[DFT (PBEsol)] Sc3RhGa3Si2 [P31m, No. 157], La_{Sc}, 1 of 9 replaced: density of states within about 0.4 eV of the Fermi level = 0.348 states/eV per atom
[DFT (PBEsol)] MgZnTe2 [Fdd2, No. 43]: mean electron effective mass = 0.13 m_e